{"compound": "SiO2/Si(001) interface with In substituted for Si, modeled with a dimer", "system": "1.69×10¹⁴ per cm²", "method": "HSE06", "remark": "a nearly equal site gives another shift; energies inside the insulator are largely the cost of charging the slab; an idealized interface; this method failed its lab check", "energy relative to the main interface site (in place of Si, in the interior of Si) [eV]": 0.20, "energy relative to the main interface site (in place of Si, in the third atomic layer of Si) [eV]": 0.00, "energy relative to the main interface site (in place of Si, in the second atomic layer of Si) [eV]": 0.06}
{"compound": "rock salt-structured KCl (110) with a Pt (001) overlayer", "method": "r2SCAN+rVV10", "spacing [Å]": 2.53}